{"formula": "CdHg3SSe3", "sg": "R3m", "xc": "r²SCAN", "mass per unit volume [g/cm^3]": 8.934, "average nearest-neighbor distance ⟨d_NN⟩ [Å]": 2.821, "length of lattice vector a [Å]": 4.003, "lattice parameter c [Å]": 39.51, "mean Hg-site bond distance (CN = 6) [Å]": 2.853}
{"formula": "LuSbO4", "sg": "P2/c", "xc": "HSE06", "remark": "doubtful", "m_h* (harmonic average over directions) [m₀]": 2.738}
{"formula": "K2NaAuF6", "sg": "Fm-3m", "xc": "HSE06", "remark": "doubtful: the cells may be in different spin or electronic states, so their differences needn't come from the stated change; without LO-TO splitting", "maximum zone-center phonon frequency (no LO-TO splitting) [1/cm]": 497}
{"formula": "MoRu3Co2", "sg": "P-6m2", "xc": "PBEsol", "formation energy [eV/atom]": 0.15}
{"formula": "AgHg2GaSe2S2", "sg": "Cm", "xc": "PET-MAD-S 1.6 (machine-learned potential)", "formation energy [eV/atom]": -0.36}
{"formula": "HgCd2MgSeTe3", "sg": "Cm", "xc": "r²SCAN", "mass per unit volume [g/cm^3]": 5.680, "average nearest-neighbor distance ⟨d_NN⟩ [Å]": 2.735, "length of lattice vector a [Å]": 16.83, "unit cell dimension b [Å]": 4.563, "lattice parameter c [Å]": 7.841, "lattice angle β of the conventional cell [°]": 117.8}
{"formula": "MnAl4", "sg": "Im-3m", "case": "on the lattice of MnGa4", "xc": "HSE06", "computed energy gap [eV]": 0.00}
{"formula": "AgPdPtHf", "sg": "I-4m2", "xc": "r2SCAN+rVV10", "average volume per atom [Å³ per atom]": 16.3}